1. F in place of one Rh atom in the top plane of the stepped Rh(211) surface, F relaxes off the site: RPBE on rescaled rev-vdW-DF2 geometries (remark: the same calculation in rev-vdW-DF2 missed its lab check on pure metals) substitution energy of F for Rh (F referenced to gas-phase HF minus ½ H2, Rh to solid Rh) 0.19 eV, E_seg (vs. equivalent site 4.5 Å deep, negative when this site is preferred) -3.68 eV
2. gaseous SnCl2(NHMe2)⁺, doublet, cation of: dichloro(dimethylamine)tin: ωB97X-D3(BJ) centre-to-ligand Sn–Cl distance 2.284 Å, r(Sn-N) 2.217 Å, angle between two Sn–Cl bonds 114 °, minimum bond angle θ(Cl–Sn–N) 98 °, maximum Cl–Sn–N valence angle 99 °
3. monoclinic (P21/c) ZrO2 with Sc on 6.25% of the cation sites and Ta on 6.25% of the cation sites, stress-free, one quasi-random Zr28Sc2Ta2O64 cell: HSE average low-frequency dielectric constant at constant strain 19.5, ε_min^S (static, smallest principal value) 16.3, second-largest principal static permittivity at constant strain 20.3, largest principal low-frequency dielectric constant, clamped (fixed strain) 22.0
4. unsupported (100) nanosheet comprising 5 cationic layers of antipolar Pbca-HfO2, indexed on a 10.0 × 5.2 × 5.0 Å cell, bare: r2SCAN+rVV10 (remark: not checked against measurements) ⟨q_Bader⟩ of cations in cation layer 1 (numbered from the higher-E_vac side) 2.57 e, ⟨q_Bader⟩ of cations in cation layer 2 (numbered from the higher-E_vac side) 2.65 e, ⟨q_Bader⟩ of cations in cation layer 3 (numbered from the higher-E_vac side) 2.66 e, ⟨q_Bader⟩ of cations in cation layer 4 (numbered from the higher-E_vac side) 2.64 e, ⟨q_Bader⟩ of cations in cation layer 5 (numbered from the higher-E_vac side) 2.59 e
5. α-quartz silica, nearest-neighbor Sn_Si–B_Si pair, charge 0, spin 1/2, about C1 symmetry, nucleus: O with 1 B at 1.50 Å and 1 Sn at 1.97 Å, with the most spin: PBEsol on HSE06 geometries ¹⁷O Fermi contact term -30.3 MHz, ¹⁷O anisotropic HFCC A_aniso (A∥ = A_iso + 2A_aniso) -73.2 MHz, integrated spin magnetization in the atom's Voronoi volume 0.478 electrons
6. Cl⁻ formation via the gas-phase ion-pair process TeCl + e → Cl⁻ + Te⁺ + e: r2SCAN-D4//ωB97X-D3(BJ) (remark: not checked against measurements) thermodynamic energy threshold E_thr at 0 K 8.18 eV
7. bulk diffusion of Au in fcc Cu: r²SCAN (remark: this method missed its lab check) energy of Au in the substitutional position above its ground-state configuration there 0.00 eV, ΔE(Au_Cu–V_Cu) vs. the lowest-energy Au configuration there 0.99 eV
8. amorphous InGaZnO_x (In/Ga/Zn molar ratio 2/1/1), In atom (bonded to 5 O; 2.79 Å from the defect) at interstitial H (charge -1; as a hydroxyl; nearest metals Zn at 2.5 Å, Zn at 2.6 Å, In at 2.6 Å, In at 2.8 Å and Ga at 2.8 Å): r²SCAN (remark: such values missed their lab check, which had only other elements; a learned potential made the glass; metals trap two of the electrons, and in HSE06 such forms are almost never as stable as charge +1; includes a lasting rearrangement of the glass) indium-115 quadrupolar coupling C_Q 252 MHz, asymmetry parameter of the nuclear quadrupole interaction 0.70
9. am-InGaZnO4, Ga atom (bonded to 4 O; 3.22 Å from the defect) at an O vacancy holding one H (charge -1; as H on metal; the missing O was bonded to 1 In, 1 Ga and 1 Zn; nearest metals In at 1.9 Å, Ga at 2.1 Å, Zn at 2.1 Å, Ga at 2.8 Å and Ga at 3.2 Å): r²SCAN (remark: not checked against measurements; a learned potential made the glass; it may ionize in a larger cell; metals trap two of the electrons, and in HSE06 such forms are almost never as stable as charge +1; without the cell's charged background, about 0.2 eV higher per unit of positive charge; with the core hole its sign may differ) initial-state Ga 1s core-level shift (CLS) from the mean Ga binding energy in the defect-free film -0.01 eV, Ga 1s BE shift (initial state only, same atom, defective minus pristine) 0.05 eV
10. 4H-silicon carbide, nearest-neighbor O_i–F_C pair, 4H polytype, charge 0, spin 1/2, on the quasi-cubic site of C, about Cs symmetry, nucleus: F with 2 Si at 1.77 Å, part of the defect, 1.77 Å from the atom with the most spin: PBEsol on HSE06 geometries (remark: probably depends on the cell's size) integrated spin magnetization in the atom's Voronoi volume 0.019 electrons
11. bixbyite indium oxide, O_i, net spin 1 μB at charge -1 and 0 μB at charge -2: DD-r2SCAN (remark: one charge is never the lowest (negative U); the host also self-traps holes; from an extrapolated curve; such barriers missed their lab check, and real ones can be far lower) classical thermal barrier for hole capture from the 1D configuration-coordinate model, starting charge state -2 0.61 eV
12. beta-silicon nitride, nearest-neighbor C_Si–C_Si pair, charge +1, spin 1/2, about Cs symmetry, nucleus: C with 4 N at 1.46 to 1.53 Å, part of the defect, 1.46 Å from the atom with the most spin: HSE isotropic ¹³C hyperfine coupling constant -30.9 MHz, ¹³C anisotropic hyperfine parameter b (A∥ = a + 2b) 2.05 MHz, integrated spin magnetization in the atom's Voronoi volume -0.011 electrons, s-projected spin magnetization within the atom's PAW sphere -0.005 electrons, atomic p spin population ρp (PAW sphere) -0.021 electrons
13. polar orthorhombic (Pca21) Hf0.5Zr0.5O2 with Ce on 12.5% of the cation sites, (001) film at +2% biaxial strain, one quasi-random Hf14Zr14Ce4O64 cell: r2SCAN+rVV10 O effective coordination number 3.3, mean bond distance of O to its bonded neighbours 2.164 Å
14. an O vacancy in amorphous In-Ga-Zn oxide (In:Ga:Zn = 1:3:6), 154-atom sample no. 1: HSE (remark: a learned potential made the glass; not checked against measurements) activation energy for long-range migration out of the deepest trap site, charge +2 1.78 eV
15. interstitial O in a stack of monoclinic HfO2(010) between W(110) electrodes with 5.6 more O per nm², 1.3 Å from the electrode's outer plane at interface 2, 9.4×10¹³ per cm²: GGA-PBEsol (remark: one site in one model; not checked against measurements) defect formation energy, EF set by the metal electrode, μ from the total energy of the O2 molecule -3.77 eV
16. clean W(110) surface, surface W atom (bonded to 10 W, and to Cl of the adsorbate; level with the adsorbate-free surface's top heavy atom; one of 5 alike) beside the adsorbed product of the step MoO2Cl* → MoO2* + Cl* (earlier: MoO2Cl2 dissociates at its bond to Cl), coverage 0.88 per nm²: RPBE ΔSCF on r2SCAN+rVV10 geometries (remark: its lab check passed, but had no case like this; the product may have lower forms) W 4f7/2 binding energy (referenced to the Fermi level, calibrated to one measured line) 31.16 eV, W 4f7/2 chemical shift referenced to the substrate's own W 4f7/2 line -0.24 eV
17. magnesium oxide (MgO) [Fm-3m, cubic], Mg knock-on, bonded to 6 O, 184-atom cell at 0 K, kicked along [-1 -0.15 0.14], 12° from pointing at a bonded neighbour, on a line that passes 0.4 Å from the O atom 2.0 Å ahead, one trajectory after a recoil of 81 eV: r2SCAN molecular dynamics PKA displacement magnitude Δr(t = 3.11 fs) 0.78 Å, PKA displacement magnitude Δr(t = 4.47 fs) 1.09 Å, PKA displacement magnitude Δr(t = 7.07 fs) 1.49 Å, PKA displacement magnitude Δr(t = 10.05 fs) 1.77 Å, PKA displacement magnitude Δr(t = 15.16 fs) 2.20 Å, PKA displacement magnitude Δr(t = 22.86 fs) 2.67 Å
18. neodymium-doped ZrO2 in the polar Pca2_1 phase, Nd on 6.25% of cation sites with compensating V_O on 1.56% of O sites, stress-free, one quasi-random Zr30Nd2O63 cell, single domain, axis 1 the long one and 3 along the polarization as counted from fluorite: GGA-PBEsol (remark: not checked against measurements) elastic modulus C11 338 GPa, elastic modulus C22 351 GPa, elastic modulus C33 345 GPa, elastic modulus C23 120 GPa, elastic modulus C13 109 GPa, elastic modulus C12 137 GPa
19. gaseous IrH3, name: iridium trihydride: ωB97M-V//ωB97X-D3(BJ) (remark: not checked against measurements) adiabatic ionisation energy 8.84 eV, E(neutral) − E(anion) with both at the neutral equilibrium geometry 0.35 eV, electron affinity E(optimized neutral) − E(optimized anion) 0.96 eV, vertical detachment energy (VDE) of the anion 2.26 eV
20. a regular O atom near the interface of amorphous HfO2 on amorphous InGa3Zn2O8, 0.7 Å into the amorphous InGa3Zn2O8 from interface 1, total charge +1, reaction: O-H → H on another O, sought towards the channel's middle: r²SCAN (remark: one path at one site in one model; only H's modes are counted, with one too many at the saddle; not checked against measurements) ΔE_ZPE‡ (forward, H) -0.101 eV, ZPE(TS) − ZPE(initial state), D isotope -0.071 eV, zero-point energy correction to the reverse barrier for hydrogen -0.107 eV, ZPE correction to the reverse activation energy (D) -0.076 eV, change in reaction energy due to zero-point energy, for hydrogen 0.006 eV, ΔE_ZPE (reaction, D) 0.004 eV
21. anatase TiO2 supercell of 16 formula units with 1 Ti replaced by Ba and 1 O vacancy, lowest arrangement found, stress-free, space group Pm, the ideal anatase cell's axes a ≤ b, single domain at 0 K and fixed strain: DFT-LDA (remark: the same calculation in r2SCAN+rVV10 missed its lab check; the anatase cell is partly reconstructed; a very soft mode makes the permittivity uncertain along one axis; functionals disagree on whether it's polar; the cell is polar, so this may be a frozen ferroelectric's response) smallest principal static dielectric constant εs,min 25.2, second-largest eigenvalue of the total (electronic + ionic) dielectric tensor 46.9, ε_static (largest eigenvalue) 131
22. an O vacancy in amorphous In-Zn oxide (In:Zn = 1:1), 162-atom sample no. 2, Fermi level at the conduction band minimum, against ½O2: HSE06 (relaxed in HSE06) (remark: a learned potential made the glass; not checked against measurements) minimum formation energy among the sites for charge +2 1.61 eV, minimum formation energy among the sites for charge 0 2.01 eV
23. tetragonal (P42/nmc) ZrO2 with Sc on 6.25% of the cation sites and compensating vacancies on 1.56% of the O sites, clamped to the polar phase's (111) plane at -3% biaxial strain, in its own lowest orientation, one quasi-random Zr30Sc2O63 cell: DFT-LDA (remark: the same calculation in r2SCAN+rVV10 missed its lab check) average low-frequency dielectric constant at constant strain 34.5, static εzz at fixed strain, z along the film normal and the fourfold axis at about 55° to z 44.6, ε_min^S (static, smallest principal value) 20.6, second-largest principal static permittivity at constant strain 29.9, largest principal low-frequency dielectric constant, clamped (fixed strain) 53.1
24. Ru(CH2CHCHCH2) on Ru(10-15): rev-vdW-DF2 (remark: this method missed its lab check) reaction energy of formation from solid ruthenium, gaseous CH4 and gaseous H2 2.17 eV
25. OH/H-terminated Si(100)-(2×1) (one of each per dimer, all OH on the same side of the dimer row), reaction Si-H* + aniline → Si-NHPh* + H2, 1.18 nm² cell, gas at 10 Pa: transition-state theory on r2SCAN+rVV10 (remark: this method missed its lab check on sticking probabilities; with estimated vibrations) log10(ν / s⁻¹) of the reaction out of the adsorbed state at 250 °C 12.9, log10[k(250 °C)/s⁻¹] for the adsorbed precursor state reacting -4.4
26. the aqueous cleavage of the Si-N bond of Si(OSiH3)(NH2)2-NHSiH3 (a cluster model of silicon oxynitride) by HF with H3O⁺, 3 further explicit waters, etchant at 1 mol/L, its parts already together, associative path: PBE0-D3(BJ)/SMD//B3LYP-D4 (remark: this method missed its lab check) relative Gibbs energy of intermediate 4 (adduct, 25 °C, separated reactants taken as zero) -73.0 kJ mol⁻¹, free energy ΔG of the fifth activated complex (2 hydrogen transfers) relative to the separate reactants at 25 °C -73.4 kJ mol⁻¹, ΔG for forming the fifth intermediate, an adduct, from the separate reactants at 25 °C -123.4 kJ mol⁻¹, G(TS6, Si-N breaking) − G(separated reactants) at 25 °C -97.5 kJ mol⁻¹, G(product complex) − G(separated reactants) at 25 °C -125.2 kJ mol⁻¹
27. Ga substituting for Al at the 180° domain wall on (10-10) in wurtzite AlN, the zigzag inversion boundary IDB*, charge 0, one defect per 93 Å² of wall, wall moving held flat: PBEsol on r2SCAN+rVV10 geometries (remark: not checked against measurements) energy barrier for the domain wall to step through the defect in the easier direction 2.922 eV, domain-wall step barrier through the defect, harder direction 2.942 eV, highest overall energy barrier for domain-wall motion past the defect in the easier direction 2.983 eV, overall energy barrier for the domain wall to pass the defect, harder direction 2.984 eV, clean-wall barrier for an equal wall area 2.868 eV
28. wurtzite ZnO [P63mc], Ni on Zn's site, charge +1, 3 unpaired electrons: HSE distance between Ni and its 4 nearest O neighbours 1.87 Å, Ni–O bond-stretching force constant (4 nearest O neighbours) 8.7 eV/Å²
29. elementary step SiF2* + * → SiF* + F* on Ir(211): RPBE//rev-vdW-DF2 (remark: not checked against measurements) reaction energy E_rxn, non-interacting separate adsorbates 0.20 eV
30. gas-phase reaction GaH3(OH2) → GaH3 + H2O: CCSD(T)//PBE0-D3(BJ) bond dissociation enthalpy, ΔH_298 47.2 kJ mol⁻¹
31. gaseous GeCl4(NH3), name: amminetetrachlorogermanium: ωB97M-V//ωB97X-D3(BJ) Cl(3p) character of the hole left by vertical ionisation 99 %, RMS radius of the orbital vacated by vertical ionization 1.8 Å
32. gas-phase reaction Ti(NHEt)(NMe2)3 → TiH(NMe2)3 + HN=CHMe: ωB97M-V//PBE0-D3(BJ) (remark: not checked against measurements; the saddle lies below the separated products) ΔH‡_298K for a single step 171.9 kJ mol⁻¹, single-step barrier height in Gibbs free energy at 298 K and 1 bar 179 kJ mol⁻¹, single-step barrier height in Gibbs free energy at 500 K and 1 bar 182 kJ mol⁻¹, single-step barrier height in Gibbs free energy at 700 K and 1 bar 183 kJ mol⁻¹